CuF3 (copper(III) fluoride) (P6322)
functional: PBE
magnetic moment per atom: 0.0 μ_B/atom

WMn2Fe2B5 (I41/a)
functional: r²SCAN
remark: the magnetic order is undecided
maximum magnetic moment on an individual atom: 2.47 Bohr magnetons
spontaneous magnetization: 1.23 T
absolute value of the spin polarization at EF: 4 %
magnetic energy difference ΔE = E_other − EFM (lowest-energy other order): 2 meV per magnetic atom

SrFe2O4 (R32)
functional: r2SCAN+U
ΔEf: -1.9 eV atom⁻¹

RbTlSe2 (I4/mcm)
functional: r2SCAN+rVV10
ΔE vs. competing phases: -49 meV atom⁻¹

NaCuBe2As2 (P4/nmm)
functional: HSEsol
mean atomic volume: 15 Å3/atom

TaW3C4 (P-6m2)
functional: r²SCAN
ρ_calc: 15.19 g/cm3
ΔE vs. competing phases: 118 meV atom⁻¹
cohesion energy: 7.98 eV atom⁻¹
density of states at the Fermi level: 0.33 per eV per atom

Ba2Eu(BO3)2 (Cm)
functional: r²SCAN
mean atomic volume: 15 Å3/atom

Na2AlBO4 (I-4)
functional: r²SCAN
ρ_calc: 2.99 g/cm3
ΔE vs. competing phases: 49 meV atom⁻¹
cohesion energy: 5.49 eV atom⁻¹

K4CoMo4O15 (P-3)
functional: r2SCAN+U
maximum magnetic moment on an individual atom: 2.62 Bohr magnetons
spontaneous magnetization: 0.00 T
magnetic energy difference ΔE = E_other − EFM (lowest-energy other order): -1 meV per magnetic atom

TlAuI3 (P21/c)
functional: HSE06
theoretical Eg (direct): 0.66 eV

YOs2B3 (Cmcm)
functional: r²SCAN
mean atomic volume: 11 Å3/atom

Th2AgAuIn2 (P63mc)
functional: r²SCAN
mean atomic volume: 27 Å3/atom

NiOsSi (F-43m)
functional: r²SCAN
magnetic moment per atom: 0.0 μ_B/atom

Sc5B6C6 (P-31m)
functional: PBE
theoretical E_gap: 0.0 eV

LiCr5Se8 (C2/m)
functional: r²SCAN
theoretical E_gap: 0.3 eV

TiSeI (P21/m)
functional: r2SCAN+rVV10
mean atomic volume: 27 Å3/atom